First-principles data

sodium chromate (space group Fd-3m) was studied in r2SCAN+U, where its net magnetic moment equals 0.0 μB/atom.
Within r2SCAN meta-GGA, EuCuOSe (space group P4/nmm) (remark: the magnetic order is undecided) is found to have a net magnetic moment of 1.5 μB/atom.